First-principles data

Calculations on Ta6Nb3Mo in P2_1/m with RPBE yield an adsorption energy of H by RPBE of -0.891 eV.
With r2SCAN, against HSE06's band edges, we obtain for interstitial Zn in LuTa3O9 in P21/m a defect's deepest level, from the nearer band edge of 0.21 eV.
Calculations on Sm2InTe in R-3m with r2SCAN+rVV10 yield a formation energy of -1.1 eV/atom.
Calculations on Tl2Re3Se6 in C2/c with DFT-HSE06 yield a calculated least direct gap of 1.77 eV.
With DFT-r2SCAN, we obtain for FeCo6Zn3 in P21/m a density of 8.69 g/cm³, an energy above competing phases of 72 meV/atom, a cohesive energy of 3.75 eV/atom and a states at Fermi level of 0.35 per eV per atom.
With r2SCANh, we obtain for Ca7MgGe16O40 in Cm a calculated band gap with spin-orbit coupling of 4.69 eV, a density of 5.13 g/cm³ and an energy above competing phases of 12 meV/atom.
Calculations on Cl_i in Hf4CN3 in R-3m with DFT-r2SCAN yield a change of the cell's net moment with one Cl atom added of 0.00 μB.
Calculations on Ta7Nb8IrC16 in P-1 with DFT-r2SCAN yield a bulk modulus of 312 GPa.
With DFT-r2SCAN, we obtain for GGG in Ia-3d (remark: the magnetic order is undecided) a net magnetic moment of 0.0 μB/atom.
Calculations on NaPd3O4 in Pm-3n with DFT-r2SCAN yield a formation energy of -0.9 eV/atom.
Calculations on Ga2AlN3 in Cmc2_1 with r2SCAN+rVV10 yield a density of 5.25 g/cm³, an energy above competing phases of 1 meV/atom and a cohesive energy of 5.07 eV/atom.
Calculations on Zr6AlAs2 in P-62m with DFT-r2SCAN yield a density of 6.56 g/cm³, an energy above competing phases of 31 meV/atom, a cohesive energy of 5.66 eV/atom and a states at Fermi level of 0.26 per eV per atom.
Calculations on Cu3GeSe4 in I-42m with DFT-r2SCAN yield a volume of 21 Å³/atom.
With DFT-r2SCAN, we obtain for TiFe2Al5 in I4/mmm (spin-unpolarized) a formation energy of -0.2 eV/atom.
With DFT-r2SCAN, we obtain for Pr2GaTe (010) in Cmcm a surface energy of 0.3 J/m2.
With DFT-HSE06, we obtain for CuZnGaTe3 in Cm a calculated band gap of 1.1 eV.